Calculated properties

- c-Si, F(i)–Al(Si) complex, charge 0, atom: Al with 1 F at 1.79 Å and 3 Si at 2.39 Å, part of the defect: HSE06 ΔSCF on r²SCAN geometries (remark: such values missed their lab check, which had only other elements; one k-point can split like atoms by about 0.3 eV) Al 2p BE shift referenced to the aluminum-on-silicon defect with charge -1 1.31 eV
- Ga1 La1 Pd2 [Pnma], structure relaxed with r2SCAN, axes chosen so that a > b > c: DFT-r2SCAN areal ballistic conductance for transport normal to the (001) plane 0.283 ×10¹⁵ S/m², areal ballistic conductance for transport normal to the (100) plane 0.273 ×10¹⁵ S/m², areal ballistic conductance for transport normal to the (010) plane 0.350 ×10¹⁵ S/m², areal ballistic conductance for transport normal to the (110) plane 0.323 ×10¹⁵ S/m², areal ballistic conductance for transport normal to the (101) plane 0.285 ×10¹⁵ S/m², areal ballistic conductance for transport normal to the (011) plane 0.318 ×10¹⁵ S/m²
- sinoite (Si2N2O), H(i)–B(Si) complex, charge +1, spin 1/2, about C1 symmetry, nucleus: O with 1 B at 1.43 Å and 1 Si at 1.64 Å, 2.45 Å from the atom with the most spin: PBEsol on HSE06 geometries isotropic ¹⁷O hyperfine constant A_iso -11.9 MHz, axial component of the ¹⁷O hyperfine tensor, (A∥ − A_iso)/2 -8.50 MHz, ¹⁷O quadrupole coupling constant -5.94 MHz, integrated spin magnetization in the atom's Voronoi volume 0.051 electrons
- zinc-blende Si0.5Ge0.5, B(i), ordered compound, not a random alloy, M_tot(q = +1) = 0 μB, M_tot(q = 0) = 1 μB, q = +1 in a local, not global, energy minimum: DFT-HSE06 (remark: one charge is never the lowest (negative U); from an extrapolated curve; such barriers missed their lab check, and real ones can be far lower) classical hole-capture energy barrier from the crossing of the configuration-coordinate curves, initial charge 0 0.12 eV
- the reaction Ru(cyclo[CCH2CH2CHCHCH2CH2CH])(CH2CHCH2)2* → Ru(CH2CHCH2)2* + cyclo[CCH2CH2CHCHCH2CH2CH]* on Ru(0001): r²SCAN+rVV10//rev-vdW-DF2 (remark: this method puts whole depositions too far uphill) reaction energy at infinite separation of the adsorbed species -0.74 eV
- heavily Al-doped ZnO (P6₃mc) at a doping level of 8.8×10²⁰ cm⁻³ (2.08% of Zn replaced), periodic neutral impurities, r2SCAN lattice of the undoped host, spin-orbit coupling neglected: HSE06 on r²SCAN geometries (remark: not checked against measurements) VBM energy of the doped crystal relative to the pristine VBM, after alignment at the host cores -0.036 eV, spectral weight P_Km(k) of the valence band edge state 92 %, aluminum character of the valence band edge 0.1 %, ΔE_C on doping (host-core aligned) -0.128 eV, retained spectral weight at the conduction band minimum (CBM) 100 %, Al-projected weight of the conduction-band edge 0.7 %
- F* on Si-terminated CoSi2(111) (* = surface-bound atom): rev-vdW-DF2 nearest surface Si distance from adsorbate F 1.63 angstrom
- a free-standing (100) film of 6 cation layers cut from polar orthorhombic (Pca21) HfO2, polar axis c, with 1 × (O replaced by NH) on each face per 25 Å² cell: HSE06 on r²SCAN+rVV10 geometries (remark: not checked against measurements) surface energy per unit area (mean of both faces, relative to the crystal and free NH3 and H2O at 0 K) 2.15 J/m2, total energy referenced to the monoclinic (P21/c) bulk crystal and isolated NH3 and H2O at T = 0 K 636.6 meV per cation, E_rel of the parent crystal (reference: bulk monoclinic P21/c) 72.4 meV per cation, energy of reaction of the bare film with NH3 to release H2O, per O replaced by NH (exothermic if negative) 0.981 eV
- a-Si3N4 slab terminated by NH2 (4.3 nm⁻²) and NH (4.3 nm⁻²), reaction N-H* + SiCl4 → N-SiCl3* + HCl, 1.16 nm² surface unit cell, gas-phase pressure of 10 Pa: transition-state theory on ωB97M-V//r²SCAN+rVV10 (remark: r2SCAN+rVV10 missed its lab check on sticking probabilities; its edge-sharing tetrahedra may be unusually reactive; one patch of a glass that a learned potential made; the adsorbed by-product has given its proton to another atom; the slab has a lower form) log10 of the reverse rate constant in s⁻¹ at 250 °C -1.9
- dissociative electron ionisation of an isolated TiCl2I molecule into TiClI⁺, atomic chlorine and 2 outgoing electrons: B2GP-PLYP-D3(BJ)//ωB97X-D3(BJ) (remark: not checked against measurements) thermochemical threshold at 0 K 12.34 eV
- an O vacancy with added N near the interface of amorphous HfO2 on amorphous InGaZn4O7, 0.2 Å into the amorphous HfO2 from interface 1: DFT-r2SCAN (remark: one site in one model; the glass itself may hold the carrier; includes a wider rearrangement of the stack; the same calculation in HSE06 missed its lab check) defect level (+3/+2) above E_V of a-InGaZn4O7 0.55 eV, defect level (+2/-1) above E_V of a-InGaZn4O7 1.01 eV, defect level (+1/-1) above E_V of a-InGaZn4O7 1.05 eV
- Pd–W pair (neutral atoms, isolated), ΔE = E_pair − ΣE_atom, lowest electronic state identified: scalar-relativistic CCSD(T) (remark: not checked against measurements) potential energy of interaction with the atoms 0.4 Å apart 7669.8 eV, potential energy of interaction with the atoms 0.45 Å apart 5303.2 eV, potential energy of interaction with the atoms 0.5 Å apart 3738.9 eV, potential energy of interaction with the atoms 0.6 Å apart 2007.4 eV, potential energy of interaction with the atoms 0.7 Å apart 1145.2 eV, potential energy of interaction with the atoms 0.8 Å apart 665.2 eV
- pristine iridium (111) substrate, surface Ir atom (bonded to 9 Ir, and to Cl and Al of the adsorbate; 0.1 Å above the adsorbate-free surface's top heavy atom) beside intact adsorbed AlMe2Cl, areal coverage of 0.98 per square nanometer: RPBE ΔSCF on r²SCAN+rVV10 geometries (remark: its lab check passed, but had no case like this; partly dissociated, with a bond stretched by over 18%) Ir 4f7/2 core-level binding energy relative to E_F (calibrated against one experimental peak) 60.57 eV, Ir 4f7/2 binding energy shift relative to the substrate peak -0.24 eV
- zinc-blende GaAs, Vac(As), spin magnetic moments of 1 and 0 μB in charge states 0 and -1, respectively: HISS (remark: one charge is never the lowest (negative U); one vibration describes it poorly; such values missed their lab check) Huang-Rhys parameter for charge state 0, from the relaxed geometry of charge state -1 64, energy of the effective phonon mode at charge 0, 1D configuration coordinate for the 0/-1 transition 10 meV, Huang-Rhys parameter for charge state -1, from the relaxed geometry of charge state 0 49, energy of the effective phonon mode at charge -1, 1D configuration coordinate for the 0/-1 transition 14 meV, emission bandwidth at 0 K for hole capture by a center of charge -1 0.10 eV
- hydrogenated amorphous silicon carbide (SiC:H) with 42% H (modelled as Si40C44H60), reaction Si-H + NH3 → Si-NH2 + H2 of one molecule with one Si-H bond, at one 1.48 Å bond picked as typical, with the attacked Si bonded to 1 H, 1 C and 2 Si, and the leaving H to 1 Si: r²SCAN+rVV10 (remark: the glass is a bond-switching model) zero-point correction ΔE_ZPE for the intact molecule adjacent to the bond before reaction (vs. isolated molecule and pristine glass) 0.07 eV, ZPE-corrected minus uncorrected reaction energy (relative to the free gas and the empty glass, by-product released to the gas phase) -0.17 eV
- O–P bond cleavage in adsorbed PO on Mo(321), leaving O* and P*: rev-vdW-DF2 (remark: not checked against measurements) reaction energy at infinite separation of the adsorbed species -1.46 eV
- aqueous cleavage of the Si-O bond of Si(OH)2-O in the ring Si(OH)2O(SiH2O) (a cluster model of strained SiO2) by water (helped by H3PO4), with 3 extra explicit water molecules and 1 M etchant, via an associative route: PBE0-D3(BJ)/SMD//B3LYP-D4 (remark: this method missed its lab check) Gibbs energy change ΔG for forming the prereaction complex from the separated reactants at 25 °C 12.0 kJ/mol, activation free energy from the separated reactants to the first transition state (Si–O bond formation) at 25 °C 34.3 kJ/mol, relative Gibbs energy of the intermediate adduct (25 °C, separated reactants taken as zero) 17.8 kJ/mol, Gibbs energy ΔG of the post-reactive complex relative to the reactants at infinite separation (25 °C) -86.6 kJ/mol
- SiCl2SiCl3 adsorbed on (111)-oriented NiSi with Ni/Si termination after predeposition of 2.6 Si atoms/nm², 1.16 nm² surface supercell: rev-vdW-DF2 nearest-neighbor distance from adsorbate Si to surface Si 2.35 angstrom, d_max(Cl-Si) within the adsorbate 2.07 angstrom, r(Si–Si) within the adsorbate 2.35 angstrom
- 4H-SiC, H(i), 4H polytype, charge +1, atom: C with 1 H at 1.11 Å and 4 Si at 1.94 to 2.01 Å, 1.1 Å from the defect: DFT-r2SCAN C Bader charge q (ground state) -2.26 e, shift in the QTAIM atomic charge of C from its value in the defect-free crystal 0.47 e
- Te_S point defect in suspended monolayer 1T-ZrS2: r²SCAN+rVV10 (remark: a lower bound, as the guest's own compounds aren't counted; not checked against measurements) E_form (neutral, Zr-rich, solid Te reservoir) -1.40 eV, E_form (neutral, S-rich, solid Te reservoir) 1.20 eV
- alpha-Al2O3, Vac(Al)–C(Al) complex, charge -2, atom: O with 3 Al at 1.76 to 1.85 Å, 2.0 Å from the defect: HSE06 ΔSCF on r²SCAN geometries (remark: such values missed their lab check) E_B(O 1s) − E_B(O 1s, perfect crystal) -1.91 eV
- Pt2Al [Pnma], r2SCAN structure, axes b < a < c: LAK ⟨v_F⟩ 5.68 ×10⁵ m/s
- pseudomorphic iron on platinum (110): DFT-PBEsol (remark: the same calculation in r2SCAN+rVV10 missed its lab check on wetting) wetting energy per atom for monolayer 1 (relative to unstrained bulk metal, negative if wetting is favorable) -0.41 eV, energy per atom to add ML 2, referenced to strain-free bulk metal 0.76 eV, energy per atom to add ML 3, referenced to strain-free bulk metal -0.01 eV, change in surface energy on adding the first monolayer, relative to the bulk metal -0.60 J/m2, monolayer binding energy per adatom, relative to atoms in vacuum, for the first ML (> 0 if bound) 6.06 eV, ΔE_bury per atom (first ML beneath one substrate layer) 0.02 eV
- gas-phase reaction La(OMe)3 → La(OMe)2 + OMe: ωB97M(2)//PBE0-D3(BJ) (remark: not checked against measurements) BDE at 298 K 440.1 kJ/mol
- B1 N1 [F-43m], Mo(B), defect density 1e20 cm-3, +1 charge state, 2 unpaired spins, electron-phonon scattering not included: r²SCAN + T-matrix and Boltzmann transport (remark: this method missed its lab check on dopants that give free carriers; the defect's scattering is probably a little low; leaves out scattering by the defect's spin or reorientation) average phonon-defect relaxation rate 1/τ at 3 THz, force-constant change only 0.54 ns⁻¹, average phonon-defect relaxation rate 1/τ at 4 THz, force-constant change only 1.9 ns⁻¹, average phonon-defect relaxation rate 1/τ at 6 THz, force-constant change only 16 ns⁻¹, average phonon-defect relaxation rate 1/τ at 8 THz, force-constant change only 130 ns⁻¹, average phonon-defect relaxation rate 1/τ at 12 THz, force-constant change only 190 ns⁻¹, average phonon-defect relaxation rate 1/τ at 16 THz, force-constant change only 120 ns⁻¹
- gas-phase dissociative ionization e⁻ + TiCl4(NCMe) → TiCl4 + MeCN⁺ + 2 e⁻, NCMe: acetonitrile: r²SCAN-D4//ωB97X-D3(BJ) (remark: not checked against measurements) thermochemical threshold at 0 K 12.07 eV
- gaseous MoO2I, name: iododioxomolybdenum: binary-encounter-Bethe (BEB) theory on Hartree-Fock orbitals with an ωB97M-V threshold (remark: not checked against measurements; Hartree-Fock's electronic state may differ from DFT's) maximum total electron-impact ionization cross section 10.9 Å², electron impact energy at maximum σ_ion 74 eV
- indium-doped wurtzite GaN (8.33% of cation sites), (0001) film, 0% biaxial strain, one Ga44In4N48 SQS, single-domain: r²SCAN+rVV10 (remark: not checked against measurements) stiffness coefficient C11 348 GPa, stiffness coefficient C12 135 GPa, stiffness coefficient C13 99 GPa, stiffness coefficient C33 382 GPa, stiffness coefficient C44 91 GPa
- Ga-substituted polar orthorhombic Hf0.5Zr0.5O2 with Ga on 18.8% of cation sites and 4.69% of the O sites vacant to compensate it, 0 GPa, Hf13Zr13Ga6O61 quasirandom supercell, single configuration: DFT-r2SCAN (remark: not checked against measurements) lattice parameter a 5.237 angstrom, b 5.021 angstrom, unit-cell parameter c 5.074 angstrom
- dissociative attachment process e + SeO2Cl → O + SeOCl⁻ in the gas phase: PBE0-D3(BJ)//ωB97X-D3(BJ) (remark: not checked against measurements; a ground state's spin is unsure) thermochemical threshold at 0 K 0.34 eV
- amorphous multicomponent oxide with In, Ga and Zn cations in a mole ratio of 5:1:6, In atom (neighbours O at 2.06, 2.07, 2.13, 2.24 and 2.26 Å; nearest metal Zn at 3.00 Å; 4.82 Å from the defect) at an O vacancy (charge +1; the missing O was bonded to 2 In and 2 Zn; nearest metals In at 2.0 Å, Zn at 2.0 Å, In at 2.5 Å, Zn at 2.7 Å and Zn at 3.1 Å): DFT-r2SCAN (remark: not checked against measurements; a learned potential made the glass; it may ionize in a larger cell; this method's Ga and In couplings were 30 to 70% too small in two measured radicals; the isotropic part lacks core polarization; this form is never the stable one in HSE06) a_iso(¹¹⁵In) 184 MHz, smallest-magnitude principal value of the ¹¹⁵In hyperfine tensor 181 MHz, ¹¹⁵In hyperfine coupling tensor principal component (intermediate in magnitude) 182 MHz, ¹¹⁵In hyperfine coupling tensor principal component (largest in magnitude) 188 MHz
- the aqueous cleavage of the Si-C bond of Si(OH)3-C(SiH3)3 (a cluster model of SiC or SiCO) by HF, 3 further explicit waters, etchant at 1 mol/L, associative path: PBE0-D3(BJ)/SMD//B3LYP-D4 (remark: this method missed its lab check) Gibbs energy change ΔG for forming the prereaction complex from the separated reactants at 25 °C 12.9 kJ/mol, activation free energy from the separated reactants to the first transition state (Si–F bond formation) at 25 °C 76.3 kJ/mol, relative Gibbs energy of intermediate 1 (adduct, 25 °C, separated reactants = 0) 41.4 kJ/mol, free energy of intermediate 2, with the bond cleaved and a new group on the centre, relative to the isolated reactants at 25 °C 88.9 kJ/mol, G(TS3, 3 H transfers) − ΣG(isolated reactants) at 25 °C 96.7 kJ/mol, Gibbs energy ΔG of the post-reactive complex relative to the reactants at infinite separation (25 °C) -69.4 kJ/mol